Within LAK on r2SCAN geometries, a Zn atom (bonded to 6 O; 4.00 Å from the defect) at interstitial H (charge -1; as H on metal; nearest metals Ga at 1.6 Å, Zn at 1.9 Å, Ga at 3.0 Å, Ga at 3.3 Å and Ga at 3.6 Å) in amorphous Ga-Zn-O with Ga:Zn = 2:1 (remark: such values missed their lab check; a learned potential made the glass; usually not the lowest form at this charge; includes a lasting rearrangement of the glass) is found to have a ⁶⁷Zn quadrupole coupling constant (C_Q) of -23.7 MHz.

A Zn atom (bonded to 4 O at 1.86 to 2.28 Å) in amorphous Ga-Zn oxide (Ga:Zn = 1:2) (defect-free, quenched sample 3) was studied in LAK on r2SCAN geometries (remark: such values missed their lab check; a learned potential made the glass), where its ⁶⁷Zn quadrupole coupling constant (C_Q) equals 37.2 MHz.